DFT results

We ran DFT (PBEsol) on monoclinic GaBAl<sub>3</sub>N<sub>5</sub> (space group Cm) (remark: doubtful: the cell and its end members may not have kept one structure) and found that its ΔH<sub>mix</sub> relative to Ga<sub>2</sub>Al<sub>3</sub>N<sub>5</sub> (Imm2) and B<sub>2</sub>Al<sub>3</sub>N<sub>5</sub> (Imm2) is 36.14 meV atom⁻¹.